Formula; Symmetry; System; Functional; Remark; Result
CCl₃F₃Si; C2/m; -; DFT-LDA; -; directionally averaged hole effective mass (harmonic mean) 2.060 m0
ordered SrCaSi₀.₅Ge₀.₅; Imma; under biaxial strain of +3% in the (001) plane; DFT (PBEsol); -; "directionally averaged hole effective mass (harmonic mean) 0.388 m0; energy difference ΔE with respect to the unstrained lattice 7.344 meV/atom; mean biaxial stress (tension positive) 1.243 GPa"
SbCl₅; P2₁/c; at 1 GPa; r2SCAN+D3(BJ); -; directionally averaged hole effective mass (harmonic mean) 2.098 m0
Li₃AsO₄; P4̄3n; under biaxial strain of -1.5% in the (001) plane; r2SCAN meta-GGA; -; "directionally averaged hole effective mass (harmonic mean) 1.751 m0; median photon energy of the optical transitions 10.95 eV; energy difference ΔE with respect to the unstrained lattice 2.833 meV/atom; mean biaxial stress (tension positive) -2.565 GPa"
Pb₃O₄; Pbam; -; DFT-LDA; -; directionally averaged hole effective mass (harmonic mean) 0.765 m0
ZnGeO3; P21/m; -; r2SCAN+D3(BJ); doubtful; directionally averaged hole effective mass (harmonic mean) 2.141 m0
wurtzite BP; P6₃mc; -; GFN1-xTB (tight binding); -; directionally averaged hole effective mass (harmonic mean) 0.294 m0
Ti₃Ca₄O₁₀; I4/mmm; at 10 GPa; r2SCAN meta-GGA; -; directionally averaged hole effective mass (harmonic mean) 1.252 m0
SnCaSb₂O₈; C2/m; lattice parameters set to SrSnSb₂O₈ values; DFT (PBEsol); doubtful; directionally averaged hole effective mass (harmonic mean) 2.562 m0
C16H10ZnN4S4; C2; -1% biaxial strain in the (010) plane; r2SCAN+D3(BJ); -; "directionally averaged hole effective mass (harmonic mean) 4.069 m0; energy difference ΔE with respect to the unstrained lattice 0.121 meV/atom; mean biaxial stress (tension positive) -0.176 GPa"
layered hexagonal MoMgN₂; -; -; r2SCAN meta-GGA; -; directionally averaged hole effective mass (harmonic mean) 0.411 m0
InCsSe; P4/nmm; -; HSE06 hybrid DFT; doubtful; directionally averaged hole effective mass (harmonic mean) 1.339 m0